Calculations on adsorbed CHCHCH → adsorbed CHCHC + adsorbed H on θ-CuAl2(101) with Al/Cu termination with harmonic transition-state theory on RPBE//rev-vdW-DF2 (remark: the surface itself rearranges) yield a log10 of the forward rate coefficient in s⁻¹ at 200 °C of -0.4, a log10 of the forward rate coefficient in s⁻¹ at 300 °C of 2.0, a log10 of the forward rate coefficient in s⁻¹ at 400 °C of 3.7 and a lg(k_rev/s⁻¹) at 300 °C, site-normalised, unit coverages of 4.4.
Calculations on MoO(C6H6)(a) → Mo(C6H6)(a) + O(a) on the Mo(110) surface with a preadsorbed oxygen density of 10.7 atoms/nm² (slab cell with a surface area of 1.12 nm²) with harmonic transition-state theory on RPBE//rev-vdW-DF2 (remark: the layer rearranges into a higher form than its reference, and a lower one may exist; the layer has a lower arrangement that the search missed; the barrier may be far too high, as the path may not begin at the reactant's lowest pose; may be too fast, as any rise to the separated fragments isn't counted) yield a log10 of the forward rate coefficient in s⁻¹ at 200 °C of -6.6 and a log10 of the forward rate coefficient in s⁻¹ at 400 °C of -0.7.
Calculations on the reaction Ir(Me-amd)(CO)2* → Ir(CO)2* + Me-amd* on Ir(111) precovered with 23.0 B per nm² (1.61 nm² cell, Me-amd: N,N'-dimethylacetamidinate) with harmonic transition-state theory on RPBE//rev-vdW-DF2 (remark: the layer has a lower arrangement that the search missed; the barrier may be far too high, as the path may not begin at the reactant's lowest pose; the search may have missed a lower arrangement of the layer; DFT didn't follow the whole path; may be too fast, as any rise to the separated fragments isn't counted) yield a log10 of the forward rate coefficient in s⁻¹ at 200 °C of -0.2, a log10 of the forward rate coefficient in s⁻¹ at 300 °C of 2.1, a log10 of the forward rate coefficient in s⁻¹ at 400 °C of 3.7 and a reactive sticking coefficient at 300 °C (log10) of -7.4.
With harmonic transition-state theory on RPBE//rev-vdW-DF2, we obtain for breakdown of CHC already adsorbed on Al/Ru-terminated RuAl(110) into CH* and adsorbed C a log10 of the forward rate coefficient in s⁻¹ at 200 °C of 1.0, a log10 of the forward rate coefficient in s⁻¹ at 300 °C of 3.1, a log10 of the forward rate coefficient in s⁻¹ at 400 °C of 4.6 and a lg(k_rev/s⁻¹) at 300 °C, site-normalised, unit coverages of -2.0.
With harmonic transition-state theory on RPBE//rev-vdW-DF2, we obtain for cleavage of AlBrI2* into AlBrI* + I* on a D0₂₃ ZrAl3(110) slab terminated by Al (remark: the saddle is mainly another motion than the bond's breaking) a log10 of the forward rate coefficient in s⁻¹ at 200 °C of 12.1, a log10 of the forward rate coefficient in s⁻¹ at 300 °C of 12.1, a log10 of the forward rate coefficient in s⁻¹ at 400 °C of 12.2, a lg(k_rev/s⁻¹) at 300 °C, site-normalised, unit coverages of 9.4 and a reactive sticking coefficient at 300 °C (log10) of 0.0.
Calculations on the reaction Ti(N(CH3)2)2Cl2* → Ti(CH3NCH2)(N(CH3)2)Cl2* + H* on Al-terminated γ-TiAl(110) precovered with 6.6 H per nm² (slab cell with a surface area of 1.37 nm²) with harmonic transition-state theory on optB88-vdW//rev-vdW-DF2 (remark: the same calculation in rev-vdW-DF2 missed its lab check on clean surfaces' barriers; the layer rearranges into a lower form than its reference; the layer has a lower arrangement that the search missed; counts from the reactant's rearranged layer; the top may be too high, as its layer is in a higher form than the reactant's; may be too fast, as any rise to the separated fragments isn't counted) yield a log10 of the forward rate coefficient in s⁻¹ at 200 °C of -2.8, a log10 of the forward rate coefficient in s⁻¹ at 300 °C of 0.1 and a log10 of the forward rate coefficient in s⁻¹ at 400 °C of 2.2.
Calculations on the reaction Co(acac)2* → Co(CH3C(O)CHC(CH2)O)(acac)* + H* on Co/Si-terminated CoSi(100) precovered with 2.6 N(CH3)2 per nm² (1.56 nm² cell, acac: acetylacetonate) with harmonic transition-state theory on r²SCAN+rVV10//rev-vdW-DF2 (remark: the same calculation in rev-vdW-DF2 missed its lab check on clean surfaces' barriers; the energy of spin polarization is rev-vdW-DF2's; the slab's lower magnetic state isn't used; may be too fast, as any rise to the separated fragments isn't counted; may be off by tenths of an eV, from the treatment of spin; may be bound too weakly, as this method favours another spin) yield a log10 of the forward rate coefficient in s⁻¹ at 200 °C of 4.7, a log10 of the forward rate coefficient in s⁻¹ at 300 °C of 5.9 and a log10 of the forward rate coefficient in s⁻¹ at 400 °C of 6.8.
With harmonic transition-state theory on RPBE//rev-vdW-DF2, we obtain for chlorine transfer from adsorbed SiBr3Cl to the Si-terminated (10-11) surface of hexagonal MoSi2 to form adsorbed SiBr3 (remark: the surface itself rearranges; the reactant is unbound in this method, so this means little) a log10 of the forward rate coefficient in s⁻¹ at 200 °C of 0.1, a log10 of the forward rate coefficient in s⁻¹ at 300 °C of 2.4 and a log10 of the forward rate coefficient in s⁻¹ at 400 °C of 3.9.
With harmonic transition-state theory on r²SCAN+rVV10//rev-vdW-DF2, we obtain for the CNH2* → CNH* + H* step on the (001) face of Al/Cu-terminated η2-CuAl, indexed with b < c < a (remark: the same calculation in rev-vdW-DF2 missed its lab check on barriers) a log10 of the forward rate coefficient in s⁻¹ at 200 °C of 0.7, a log10 of the forward rate coefficient in s⁻¹ at 300 °C of 2.9, a log10 of the forward rate coefficient in s⁻¹ at 400 °C of 4.4 and a lg(k_rev/s⁻¹) at 300 °C, site-normalised, unit coverages of 2.4.
With harmonic transition-state theory on r²SCAN+rVV10//rev-vdW-DF2, we obtain for the cleavage of SiH3CH3* into SiH2CH3* and H* on the (111) face of Ni/Si-terminated NiSi predosed with 0.6 iPr-dad per square nanometre (1.54 nm² cell, iPr-dad: 1,4-diisopropyl-1,4-diazabutadiene) (remark: the same calculation in rev-vdW-DF2 missed its lab check on clean surfaces' barriers; an adsorbed state may be short-lived; the saddle is mainly another motion than the bond's breaking) a log10 of the forward rate coefficient in s⁻¹ at 200 °C of 9.8, a log10 of the forward rate coefficient in s⁻¹ at 300 °C of 10.1 and a log10 of the forward rate coefficient in s⁻¹ at 400 °C of 10.3.
With harmonic transition-state theory on RPBE//rev-vdW-DF2, we obtain for splitting of chemisorbed CH3CHCHC(CH3)O into adsorbed CH3CCHC(CH3)O and a hydrogen adatom on Al-terminated NiAl(100) a log10 of the forward rate coefficient in s⁻¹ at 200 °C of 3.0, a log10 of the forward rate coefficient in s⁻¹ at 300 °C of 4.9, a log10 of the forward rate coefficient in s⁻¹ at 400 °C of 6.2, a lg(k_rev/s⁻¹) at 300 °C, site-normalised, unit coverages of 4.2 and a reactive sticking coefficient at 300 °C (log10) of 0.0.
With harmonic transition-state theory on r²SCAN+rVV10//rev-vdW-DF2, we obtain for *SiF2I → *SiFI + *F on the Si/Ti-terminated Ti5Si3(0001) facet (remark: the same calculation in rev-vdW-DF2 missed its lab check on barriers; run without spin, with rev-vdW-DF2's change with spin added; the program warned about an electronic state; the barrier may be too low, as DFT didn't follow the whole path) a log10 of the forward rate coefficient in s⁻¹ at 200 °C of 6.1, a log10 of the forward rate coefficient in s⁻¹ at 300 °C of 7.3, a log10 of the forward rate coefficient in s⁻¹ at 400 °C of 8.1 and a lg(k_rev/s⁻¹) at 300 °C, site-normalised, unit coverages of -1.8.